We ran DFT (r2SCAN) on FeMo<sub>2</sub>O<sub>4</sub> (Ima2, No. 46) and found that its calculated lowest direct bandgap is 0.69 eV.
When Mn<sub>6</sub>GeO<sub>8</sub> (I-4, No. 82) is calculated with r2SCAN+U, the calculated density is 4.77 g/cc.
We ran r2SCAN+rVV10 on SnSF2 (P1) and found that its volume per atom is 18 Å3/atom.
When Y<sub>2</sub>MgSiO<sub>6</sub> (Cmc2<sub>1</sub>, No. 36) is calculated with r2SCAN+U, the net magnetization is 0.0 Bohr magnetons per atom.
We ran HSE06+D3 on boron nitride (R3m, No. 160) and found that its calculated band gap is 7.0 eV. In experiments on BN (hexagonal, P63/mmc), the band gap is 5.8 eV (direct).
We ran DFT (r2SCAN) on ZnSiO<sub>2</sub> (P-6m2, No. 187) and found that its formation energy per atom is -2.2 eV atom⁻¹.
We ran r2SCAN+rVV10 on BCN (Cm, No. 8) and found that its calculated density is 2.33 g/cc and its cohesion energy is 7.16 eV atom⁻¹. In the lab, BCN (hexagonal) shows a density of 2.257 g/cm³ (powder, X-ray density, sample 1 of 3, X-ray diffraction).
We ran r2SCAN+U on Ag<sub>3</sub>NiNbO<sub>5</sub> (C2/m, No. 12) and found that its formation energy per atom is -1.3 eV atom⁻¹.